We ran r2SCAN on a dilute Nb solute in hcp titanium (remark: it replaces Ti) and found that its heat of solution from its element is 0.35 eV, its heat of solution at saturation is 0.35 eV, its change of volume is 1.2 Å³ per solute atom and its strongest binding with a neighbouring vacancy is 0.11 eV.